Im-3m Ta(110) on Fm-3m MgSe(100) by r2SCAN+rVV10 with HSE06 band edges (remark: this method failed a lab check: a barrier's change between two metals on one substrate) -> n-type SBH -0.213 eV, p-type SBH 2.75 eV
NaCl(001)–W(110) interface by r2SCAN+rVV10 with HSE06 band edges -> n-type SBH 2.67 eV
Sb contact to InP(100) by r2SCAN with HSE06 band edges (remark: this method failed a lab check: a barrier's change between two contacts on one III–V crystal; this method failed a lab check: a barrier's change between two nitrides or other such compounds on Si or Ge) -> n-type SBH 0.490 eV, p-type SBH 0.846 eV
I41/amd Mo2N(101) on C2/m GaTe(20-1) by r2SCAN+rVV10 with HSE06 band edges (remark: this method failed a lab check: a barrier's change between two metals on one substrate) -> n-type SBH 1.04 eV, p-type SBH 0.613 eV
tetragonal TiAlN2(001) [rock salt (100)]/monoclinic ScNbO4(110) by r2SCAN+rVV10 with HSE06 band edges (remark: this method failed a lab check: a barrier's change between two metals on one substrate) -> n-type SBH 1.08 eV, p-type SBH 4.05 eV
Pm-3m Ni3Si(111) on R-3m RbDyS2(0001) by r2SCAN+rVV10 with HSE06 band edges (remark: this method failed a lab check: a barrier's change between two metals on one substrate; 4f levels left out) -> n-type SBH 2.87 eV, p-type SBH 0.267 eV
hexagonal WC(10-10)/monoclinic SrBiO3(010) by r2SCAN+rVV10 with HSE06 band edges (remark: this method failed a lab check: a barrier's change between two metals on one substrate) -> n-type SBH 0.164 eV, p-type SBH 0.926 eV
P63/mmc Dy(10-10) on P-4m2 Si3Ge(110) [diamond structure (100)] by r2SCAN+rVV10 with HSE06 band edges (remark: this method failed a lab check: a barrier's change between two metals on one substrate; 4f levels left out) -> n-type SBH 0.445 eV, p-type SBH 0.380 eV
cubic Au(111)/rhombohedral ZnGeO3(0001) by r2SCAN+rVV10 with HSE06 band edges (remark: this method failed a lab check: a barrier's change between two metals on one substrate) -> n-type SBH 1.90 eV, p-type SBH 2.57 eV
hexagonal WN(0001)/cubic CsPbF3(100) by r2SCAN+rVV10 with HSE06 band edges (remark: this method failed a lab check: a barrier's change between two metals on one substrate) -> n-type SBH 1.43 eV, p-type SBH 1.33 eV
Pa-3 PdSb2(100) on Fd-3m Si(111) by r2SCAN+rVV10 with HSE06 band edges (remark: this method failed a lab check: a barrier's change between two metals on one substrate) -> n-type SBH 0.675 eV, p-type SBH 0.441 eV
P63/mmc Pt2B(10-10) on Pnma GeS(100) by r2SCAN+rVV10 with HSE06 band edges (remark: this method failed a lab check: a barrier's change between two metals on one substrate) -> n-type SBH 0.922 eV, p-type SBH 0.767 eV
cubic Ir(100)/rhombohedral B6P(10-11), lattice match 3 by r2SCAN+rVV10 with HSE06 band edges (remark: this method failed a lab check: a barrier's change between two metals on one substrate) -> n-type SBH 1.81 eV, p-type SBH 1.39 eV
tetragonal NbP(101)/orthorhombic RuP2(001) by r2SCAN+rVV10 with HSE06 band edges (remark: this method failed a lab check: a barrier's change between two metals on one substrate) -> n-type SBH 0.449 eV, p-type SBH 0.597 eV
V3Si contact to InAs(100) by r2SCAN with HSE06 band edges (remark: this method failed a lab check: a barrier's change between two contacts on one III–V crystal; this method failed a lab check: a barrier's change between two nitrides or other such compounds on Si or Ge) -> n-type SBH -0.261 eV, p-type SBH 0.510 eV
polar orthorhombic hafnia-type HfO2(100)–Cd(0001) interface by r2SCAN+rVV10 with HSE06 band edges -> n-type SBH 1.42 eV